According to r²SCAN, Yb2MoN4 in P21212, #18 has a mean atomic volume of 13 Å³ per atom. According to r2SCAN+rVV10, CoAlCrBSe6 in P-1, #2 has a volumetric mass density of 5.17 g cm⁻³, an energy relative to competing phases of 68 meV atom⁻¹, a cohesive energy of 4.06 eV/atom and a D(EF) of 0.19 per eV per atom. At the r²SCAN level, Mn2Al9 in Amm2, #38 shows a ΔHf of -0.1 eV/atom. According to r²SCAN, Pd8Si in Cmcm, #63 has a mean atomic volume of 15 Å³ per atom. According to GGA-PBEsol, Co3Ni4B3 in P63mc has a net magnetization of 0.3 μ_B/atom. According to r²SCAN, L10 NiPt in P4/mmm has a Young's modulus of elasticity of 262 GPa. At the r²SCAN level, Th2W2O7 in Fd-3m, #227 shows a stabilisation energy of non-collinear magnetic order with respect to the lowest-energy collinear order of 0.0 meV per magnetic atom, an energy gain of noncollinear order at fixed geometry of 0.0 meV per magnetic atom, a noncoplanar stabilization energy relative to the most stable coplanar or collinear spin configuration of 0.0 meV per magnetic atom, an energy gain ΔE of the lowest spin order identified, collinear or noncollinear, vs. the candidate's own order of 0.0 meV per magnetic atom, a net magnetic moment per magnetic atom with unconstrained spin directions of 0.00 μB and a net magnetization after relaxing the spin orientations of 0.00 T. At the r²SCAN level, BaAlO2(O2) in C2221, #20 shows a ΔHf of -2.3 eV/atom. According to r²SCAN, LiB3O2N2 in P-4m2, #115 has a compression modulus of 254 GPa. According to derived from G₀W₀@HSE06, Na2CdOF2 in I4/mmm, #139 has a band gap increase from HSE06 to G0W0 of 1.19 eV. At the r²SCAN level, MnCo2Ir in Fm-3m shows a ΔHf of -0.2 eV/atom. At the r²SCAN level, Ca2TaTe4 in P2/m shows a volumetric mass density of 5.78 g cm⁻³, an energy relative to competing phases of 72 meV atom⁻¹, a cohesive energy of 4.24 eV/atom and a D(EF) of 0.22 per eV per atom. According to r²SCAN, Li4IrO4 in I4/m has a lowest optical phonon frequency at Γ of 178 1/cm. At the r2SCAN+rVV10 level, Cu3Si2Bi3 in Pm, #6 shows a net magnetization of 0.0 μ_B/atom. At the HSE level, LiMnRhO4 in P4122, #91 shows a mean atomic volume of 10 Å³ per atom. At the r2SCAN+rVV10 level, Rh2WO7 in P21/c, #14 shows a mean atomic volume of 11 Å³ per atom. At the r²SCAN level, K6MgSi8 in P212121, #19 shows a ΔHf of -0.1 eV/atom. According to r2SCAN+U, alpha-NiMoO4 in C2/m, #12 has a spin-spiral energy gain over the lowest collinear state of 0.0 meV per magnetic atom, a canting angle from collinear alignment of the spin spiral's closest spins that rotate relative to each other of 0.00 ° and a spin-spiral rotation angle per unit length of 0 ° per nm. At the r2SCAN+rVV10 level, BiMgVO5 in P21/c, #14 shows a compression modulus of 82 GPa. At the r²SCAN level, TiCr2Ir3 in P4/mmm, #123 shows a volumetric mass density of 14.73 g cm⁻³, an energy relative to competing phases of 67 meV atom⁻¹, a cohesive energy of 5.96 eV/atom and a D(EF) of 0.56 per eV per atom. At the anisotropic Eliashberg theory in PBEsol level, NiPd6Se4 in P21212, #18 shows a superconducting transition temperature from anisotropic Eliashberg theory of 0.2 K. According to LDA+U, by the generalised Bloch theorem, V3(PO4)2 in Cmce has a real-space period of the spiral magnetic order using the generalised Bloch theorem of 13 angstrom. At the RPBE level, NbMo2N3 in Pmn21, #31 (compare: mixture) shows a volume calculated with the RPBE functional of 10.56 Å³ per atom and a RPBE formation energy of -0.454 eV/atom. According to r²SCAN, AcAs in Fm-3m, #225 has an ε_elec from r2SCAN of 13.86.